Compound, Space group, Case, Theory, Remark, Result
Cd₂MgSe₃, C2, -, r2SCAN meta-GGA, -, density 5.416 g/cm^3; average nearest-neighbour interatomic distance 2.640 Å; lattice parameter along the a axis 21.01 Å; cell length b 4.164 Å; c 7.258 Å; interaxial angle β in the conventional cell 110.2 °
ZnVHf₂, P4/mmm, -, DFT (PBEsol), -, average DOS within approximately ±0.4 eV of the Fermi level 1.336 states/eV per atom
Mn₃Zr₃Ge₂Si(101̄0) surface, P6̄2m, 5.7 Å slab, HSE06 hybrid DFT, -, calculated band gap 0.00 eV
Ba2CaScTi2O9, P-3m1, -, HSE06 hybrid DFT, -, cell volume per atom 12.8 Å3/atom
Al₃PtCa₂, P6₃/mmc, "neutral Al_Pt, 36-site supercell, all Δμ = 0 relative to the elemental phases", r2SCAN meta-GGA, -, E_form 2.34 eV
Ru₂CaP₂, I4/mmm, -, HSE06 hybrid DFT, -, average DOS within approximately ±0.4 eV of the Fermi level 0.218 states/eV per atom
Sb3AsSe8, Cm, -, HSE06+D3(BJ), -, calculated band gap 1.03 eV
BiMgS₂Br, C2/m, -, GLLB-SC, -, average electron effective mass 0.48 m0
GaNb₄C₂P(112̄0) surface, P6̄m2, 4.8 Å slab, HSE06 hybrid DFT, -, average DOS within approximately ±0.2 eV of the Fermi level 0.423 states/eV per atom
ScYLi₂Se₄, P2/m, -, HSE06 hybrid DFT, -, calculated maximum gap around the Fermi energy 2.202 eV; calculated HOMO-LUMO gap 2.202 eV
Ta2WMoO11, R3m, -, HSE06 hybrid DFT, doubtful: it includes the strain energy of another functional's geometry, formation enthalpy -2.45 eV per atom
NiCuPd₈Fe, Cm, -, r2SCAN meta-GGA, doubtful, average DOS within approximately ±0.4 eV of the Fermi level 0.793 states/eV per atom